Calculated properties

Crystal; Space group; System; lab value; Functional; Remark; Result
Ge5SiP6; -; sheet; -; DFT (PBEsol); -; harmonic mean of the directional hole effective masses 0.407 m₀
baddeleyite-type TiO2; P21/c; -; TiO2 (anatase, I41/amd): hole mass = 0.8 m_e; DFT (PBEsol); doubtful; harmonic mean of the directional hole effective masses 1.489 m₀
trigonal Zn6S5Te; No. 156; -; -; LAK; -; harmonic mean of the directional hole effective masses 0.333 m₀
tetragonal ordered Hf0.25Zr0.75O2; No. 115; under biaxial strain of +1.5% in the (001) plane; -; DFT (PBEsol); doubtful; harmonic mean of the directional hole effective masses 1.415 m₀
monoclinic Sn2GeSi3N8; No. 6; -; -; DFT (PBE); doubtful; harmonic mean of the directional hole effective masses 1.946 m₀
trigonal SnSi5C6; No. 156; -; -; SCAN; -; harmonic mean of the directional hole effective masses 0.596 m₀
monoclinic ordered AlP0.875As0.125; No. 8; lattice fixed to that of Ga8P7As; -; PBE+D3; -; harmonic mean of the directional hole effective masses 0.238 m₀
monoclinic GeSiAs2O; No. 9; -; -; r2SCAN meta-GGA; -; harmonic mean of the directional hole effective masses 0.525 m₀
ilmenite-type MnMgO3; -; -; -; DFT (PBE); doubtful; harmonic mean of the directional hole effective masses 3.853 m₀
orthorhombic CdMgPCl; No. 25; -; -; DFT (PBE); doubtful; harmonic mean of the directional hole effective masses 0.638 m₀
zinc-blende aluminium nitride; -; external pressure of 3 GPa; -; optB88-vdW; -; harmonic mean of the directional hole effective masses 1.080 m₀
orthorhombic ordered Sc0.75In0.25N; No. 65; -1% [001] uniaxial strain; -; DFT (PBE); -; "harmonic mean of the directional hole effective masses 0.383 m₀; E(ε) − E(0) 1.362 meV/atom; applied uniaxial stress (σ > 0 for tension) -3.568 GPa"
moschelite (dimercury diiodide); No. 139; -0.75% [100] uniaxial strain; -; rev-vdW-DF2; doubtful; harmonic mean of the directional hole effective masses 0.540 m₀
monoclinic SnGe2O6; No. 5; +2% biaxial strain parallel to (010), zero out-of-plane strain; -; DFT (PBEsol); doubtful; harmonic mean of the directional hole effective masses 6.169 m₀
monoclinic silicon(IV) oxide (SiO2); No. 9; external pressure of 4 GPa; -; DFT (PBEsol); doubtful; harmonic mean of the directional hole effective masses 2.916 m₀
AlInGa2O6; P-3m1; -; -; PBEsol+D3; doubtful; harmonic mean of the directional hole effective masses 1.847 m₀
monoclinic Ga4P3F3; No. 5; -; -; DFT (PBE); -; harmonic mean of the directional hole effective masses 0.348 m₀
γ-calcium orthosilicate; -; under biaxial strain of -1% in the (100) plane; -; DFT (PBEsol); -; "harmonic mean of the directional hole effective masses 3.550 m₀; E(ε) − E(0) 1.635 meV/atom; mean in-plane stress σ_∥ (positive = tensile) -1.721 GPa"
triclinic TaYBr7Cl; No. 1; under biaxial strain of +2.4% in the (100) plane; -; optB88-vdW; doubtful; harmonic mean of the directional hole effective masses 1.593 m₀
α-lithium aluminium oxide; -; -; -; r2SCAN meta-GGA; -; harmonic mean of the directional hole effective masses 1.745 m₀
trigonal TiSn3S4Se4; No. 164; -; -; vdW-DF; -; harmonic mean of the directional hole effective masses 0.626 m₀
tetragonal Sn2LaKO6; No. 121; -; -; DFT (PBEsol); doubtful; harmonic mean of the directional hole effective masses 1.384 m₀
rhombohedral AlBNAs; No. 160; -; -; SCAN; -; harmonic mean of the directional hole effective masses 0.301 m₀
monoclinic SnGeSiS6; No. 9; under biaxial strain of -2% in the (001) plane; -; DFT (PBE); doubtful; harmonic mean of the directional hole effective masses 1.179 m₀
trigonal Al2Ga3InN6; No. 156; under biaxial strain of +2.25% in the (0001) plane; -; PBE+D3; -; harmonic mean of the directional hole effective masses 0.720 m₀
rhombohedral ordered In0.6Al0.4P; No. 160; under biaxial strain of +2.4% in the (0001) plane; -; DFT-LDA; -; harmonic mean of the directional hole effective masses 0.183 m₀
hexagonal Ga3AlB4N4P4; No. 187; under biaxial strain of +3% in the (0001) plane; -; PBE+D3(BJ); doubtful: the gap is so narrow that the bands may be inverted; harmonic mean of the directional hole effective masses 1.126 m₀
monoclinic ordered SnS1.75Se0.25; No. 8; +2% [001] uniaxial strain; -; PBE+D3(BJ); doubtful; harmonic mean of the directional hole effective masses 0.773 m₀
trigonal WMoSSe3; No. 156; +1.5% [0001] uniaxial strain; -; GLLB-SC; doubtful; harmonic mean of the directional hole effective masses 0.984 m₀
tetragonal WPbBa2O6; No. 87; lattice fixed to that of Ba2CaWO6; -; RPBE; -; harmonic mean of the directional hole effective masses 0.364 m₀
cubic ordered Ga0.25Al0.75N; No. 215; -; -; DFT (PBE); -; harmonic mean of the directional hole effective masses 0.627 m₀
monoclinic Sr2CP2Cl2; No. 12; -; -; DFT-LDA; -; harmonic mean of the directional hole effective masses 0.722 m₀